Computed values

Ba2CuAgSb2 (P-6m2), -1% uniaxial strain along [11-20]; DFT (r2SCAN); energy relative to the unstrained cell 0.889 meV/atom; uniaxial stress, positive in tension -0.875 GPa
ordered Zn0.6Hg0.4S0.8Te0.2 (Imm2, orthorhombic), (001) in-plane biaxial strain of +0.8%; Stillinger-Weber (force field); energy relative to the unstrained cell 0.895 meV/atom; mean in-plane stress, positive in tension 0.771 GPa
SiO2 (P212121), +0.5% biaxial strain in the (001) plane; MACE-MPA-0 (machine-learned potential); energy relative to the unstrained cell 0.128 meV/atom; mean in-plane stress, positive in tension 0.255 GPa
Bi2O2Se3Sr2 (C2/m, monoclinic), (001) in-plane biaxial strain of -3%; MACE-MPA-0 (machine-learned potential); energy relative to the unstrained cell 13.93 meV/atom; mean in-plane stress, positive in tension -3.069 GPa